Simulation summary

amorphous InGaZnO4 of low density (5.24 g/cm³), O atom (bonded to 1 Ga and 2 Zn; 3.07 Å from the defect) at an O vacancy (charge 0; the missing O was bonded to 1 Ga and 3 Zn; nearest metals Ga at 1.6 Å, Zn at 1.7 Å, Zn at 2.5 Å, Zn at 2.6 Å and Zn at 3.7 Å) by DFT-r2SCAN (remark: not checked against measurements; a learned potential made the glass; with the core hole its sign may differ) -> ΔEB(O 1s, initial state) with respect to the pristine-film O average -0.40 eV, change in the atom's initial-state O 1s binding energy on introducing the defect -0.08 eV